Simulation summary

crystal; case; method; remark; result
gas-phase abstraction Rh(MeCp)(chd) + CH3 → Rh(cyclo[CH2CHCHCHCHCH])(MeCp) + CH4; chd: 1,3-cyclohexadiene; PW6B95-D3(BJ)//ωB97X-D3(BJ); the same calculation in ωB97M-V missed its lab check on transition metals' reaction enthalpies; reaction enthalpy ΔHr (298 K) -105.9 kJ mol⁻¹
the gas-phase protolysis MoBr4 + N2H4 → Mo(NH2NH)Br3 + HBr; -; r²SCAN-D4//ωB97X-D3(BJ); the same calculation in ωB97M-V missed its lab check on transition metals' reaction enthalpies; reaction enthalpy ΔHr (298 K) -1.2 kJ mol⁻¹
the gas-phase ligand exchange VOCl3 + SiH2Cl2 → VH(O)Cl2 + SiHCl3; -; CCSD(T)//ωB97X-D3(BJ); not checked against measurements; reaction enthalpy ΔHr (298 K) 39.0 kJ mol⁻¹
protonolysis reaction WO(CH3O)2Cl2(g) + CH3OH(g) → WO(CH3O)3Cl(g) + HCl(g); -; CCSD(T)//ωB97X-D3(BJ); the same calculation in ωB97M-V missed its lab check on transition metals' reaction enthalpies; reaction enthalpy ΔHr (298 K) 4.8 kJ mol⁻¹
the gas-phase ligand exchange Ti(N(CH3)2)4 + AlI3 → Ti(N(CH3)2)3I + Al(N(CH3)2)I2; -; PBE0-D3(BJ)//ωB97X-D3(BJ); not checked against measurements; reaction enthalpy ΔHr (298 K) -60.2 kJ mol⁻¹
exchange reaction NbCl5(g) + GeH4(g) → NbHCl4(g) + GeH3Cl(g); -; r²SCAN-D4//ωB97X-D3(BJ); not checked against measurements; reaction enthalpy ΔHr (298 K) 48.6 kJ mol⁻¹
protonolysis reaction Ru(NH2)2Cl2(g) + NH3(g) → Ru(NH2)3Cl(g) + HCl(g); -; PBE0-D3(BJ)//ωB97X-D3(BJ); the same calculation in ωB97M-V missed its lab check on transition metals' reaction enthalpies; reaction enthalpy ΔHr (298 K) 46.2 kJ mol⁻¹
gas-phase protolytic ligand exchange between Ti(CH3)Cl3 and (CH3)2NNH2 forming Ti(CH3N(CH3)NH)Cl3 and CH4; -; r²SCAN-D4//ωB97X-D3(BJ); the same calculation in ωB97M-V missed its lab check on transition metals' reaction enthalpies; reaction enthalpy ΔHr (298 K) -170.9 kJ mol⁻¹
exchange reaction IrH2F4(g) + BH3(g) → IrH3F3(g) + BH2F(g); -; CCSD(T)//ωB97X-D3(BJ); "not checked against measurements; a species has a lower, rearranged form; strong spin-orbit coupling is left out; a species is a high-lying quartet, not what would really form"; reaction enthalpy ΔHr (298 K) -77.6 kJ mol⁻¹
the gas-phase protolysis Ir(cod)Cp + HCl → Ir(cod)Cl + CpH; cod: 1,5-cyclooctadiene; ωB97M-V//ωB97X-D3(BJ); this method missed its lab check on transition metals' reaction enthalpies; "reaction enthalpy ΔHr (298 K) 110.4 kJ mol⁻¹; molar Gibbs energy change on reaction at 100 °C and a pressure of 1 bar 93.4 kJ mol⁻¹; molar Gibbs energy change on reaction at 200 °C and a pressure of 1 bar 89.0 kJ mol⁻¹; molar Gibbs energy change on reaction at 300 °C and a pressure of 1 bar 84.7 kJ mol⁻¹; molar Gibbs energy change on reaction at 400 °C and a pressure of 1 bar 80.5 kJ mol⁻¹"
exchange reaction RhHF5(g) + AlH3(g) → RhH2F4(g) + AlH2F(g); -; ωB97M-V//ωB97X-D3(BJ); "not checked against measurements; a species has a lower, rearranged form; a species is a high-lying quartet, not what would really form"; "reaction enthalpy ΔHr (298 K) -268.4 kJ mol⁻¹; molar Gibbs energy change on reaction at 100 °C and a pressure of 1 bar -276.7 kJ mol⁻¹; molar Gibbs energy change on reaction at 200 °C and a pressure of 1 bar -279.4 kJ mol⁻¹; molar Gibbs energy change on reaction at 300 °C and a pressure of 1 bar -282.4 kJ mol⁻¹; molar Gibbs energy change on reaction at 400 °C and a pressure of 1 bar -285.4 kJ mol⁻¹"
gas-phase addition Mo((CH3)3CN)2(N(CH3)2)2 + BH3 → MoH(BH2NC(CH3)3)((CH3)3CN)(N(CH3)2)2; -; ωB97M-V//ωB97X-D3(BJ); "not checked against measurements; a species has a lower, rearranged form"; "reaction enthalpy ΔHr (298 K) -96.1 kJ mol⁻¹; molar Gibbs energy change on reaction at 100 °C and a pressure of 1 bar -29.4 kJ mol⁻¹; molar Gibbs energy change on reaction at 200 °C and a pressure of 1 bar -12.1 kJ mol⁻¹; molar Gibbs energy change on reaction at 300 °C and a pressure of 1 bar 4.9 kJ mol⁻¹; molar Gibbs energy change on reaction at 400 °C and a pressure of 1 bar 21.7 kJ mol⁻¹"
gas-phase oxidative addition Ir(MeCp) + HBr → IrH(MeCp)Br; -; PW6B95-D3(BJ)//ωB97X-D3(BJ); "the same calculation in ωB97M-V missed its lab check on transition metals' reaction enthalpies; strong spin-orbit coupling is left out"; reaction enthalpy ΔHr (298 K) -366.8 kJ mol⁻¹
gas-phase oxidative addition of GeH4 to Mo(CO)5 to form MoH(GeH3)(CO)5; -; PBE0-D3(BJ)//ωB97X-D3(BJ); "the same calculation in ωB97M-V missed its lab check on transition metals' reaction enthalpies; a species has a lower, rearranged form"; reaction enthalpy ΔHr (298 K) -37.7 kJ mol⁻¹
gas-phase protonolysis of (EtCp)Rh(CO)2 by PH3, giving Rh(PH2)(CO)2 and EtCpH; EtCpH: 1-ethylcyclopentadiene; r²SCAN-D4//ωB97X-D3(BJ); the same calculation in ωB97M-V missed its lab check on transition metals' reaction enthalpies; reaction enthalpy ΔHr (298 K) 137.1 kJ mol⁻¹
the gas-phase ligand exchange Cu(dmap)2 + Al(CH3)2Cl → Cu(dmap)Cl + Al(dmap)(CH3)2; dmap: 1-dimethylamino-2-propoxide; PW6B95-D3(BJ)//ωB97X-D3(BJ); not checked against measurements; reaction enthalpy ΔHr (298 K) -70.5 kJ mol⁻¹
exchange reaction Rh(CH2CHCH2)(CO)2(g) + GeH4(g) → RhH(CO)2(g) + GeH3CH2CHCH2(g); -; r²SCAN-D4//ωB97X-D3(BJ); not checked against measurements; reaction enthalpy ΔHr (298 K) 141.5 kJ mol⁻¹
the gas-phase ligand exchange WH3Cl3 + AlH3 → WH4Cl2 + AlH2Cl; -; ωB97M-V//ωB97X-D3(BJ); not checked against measurements; "reaction enthalpy ΔHr (298 K) -59.9 kJ mol⁻¹; molar Gibbs energy change on reaction at 100 °C and a pressure of 1 bar -69.5 kJ mol⁻¹; molar Gibbs energy change on reaction at 200 °C and a pressure of 1 bar -72.3 kJ mol⁻¹; molar Gibbs energy change on reaction at 300 °C and a pressure of 1 bar -75.0 kJ mol⁻¹; molar Gibbs energy change on reaction at 400 °C and a pressure of 1 bar -77.7 kJ mol⁻¹"
protolysis reaction HBr + Si(CH3)3(N(CH3)2) → CH4 + SiBr(CH3)2(N(CH3)2) in the gas phase; -; PBE0-D3(BJ)//ωB97X-D3(BJ); -; reaction enthalpy ΔHr (298 K) -121.1 kJ mol⁻¹
gas-phase oxidative addition of HBr to Mo(CO)5 to form MoHBr(CO)5; -; r²SCAN-D4//ωB97X-D3(BJ); "the same calculation in ωB97M-V missed its lab check on transition metals' reaction enthalpies; the path may end in a higher isomer of the product"; reaction enthalpy ΔHr (298 K) -78.2 kJ mol⁻¹
gas-phase Al(CH3CH(CH3)O)(CH3)I + HI → Al(CH3CH(CH3)O)I2 + CH4; -; ωB97M-V//ωB97X-D3(BJ); -; "reaction enthalpy ΔHr (298 K) -128.2 kJ mol⁻¹; molar Gibbs energy change on reaction at 100 °C and a pressure of 1 bar -122.5 kJ mol⁻¹; molar Gibbs energy change on reaction at 200 °C and a pressure of 1 bar -120.8 kJ mol⁻¹; molar Gibbs energy change on reaction at 300 °C and a pressure of 1 bar -118.8 kJ mol⁻¹; molar Gibbs energy change on reaction at 400 °C and a pressure of 1 bar -116.6 kJ mol⁻¹"
gas-phase protolytic ligand exchange between InCl3 and CH3CH(CH3)OH forming In(CH3CH(CH3)O)Cl2 and HCl; -; PBE0-D3(BJ)//ωB97X-D3(BJ); -; reaction enthalpy ΔHr (298 K) 76.0 kJ mol⁻¹
gas-phase abstraction Rh(EtCp)(CO)2 + F → Rh(cyclo[C(CH2CH2)CHCHCHCH])(CO)2 + HF; -; ωB97M-V//ωB97X-D3(BJ); this method missed its lab check on transition metals' reaction enthalpies; "reaction enthalpy ΔHr (298 K) -137.4 kJ mol⁻¹; molar Gibbs energy change on reaction at 100 °C and a pressure of 1 bar -146.8 kJ mol⁻¹; molar Gibbs energy change on reaction at 200 °C and a pressure of 1 bar -149.7 kJ mol⁻¹; molar Gibbs energy change on reaction at 300 °C and a pressure of 1 bar -152.8 kJ mol⁻¹; molar Gibbs energy change on reaction at 400 °C and a pressure of 1 bar -155.9 kJ mol⁻¹"
protonolysis reaction Si(CH3)3(OCH3)(g) + CH3OH(g) → Si(CH3)2(OCH3)2(g) + CH4(g); -; PW6B95-D3(BJ)//ωB97X-D3(BJ); -; reaction enthalpy ΔHr (298 K) -120.9 kJ mol⁻¹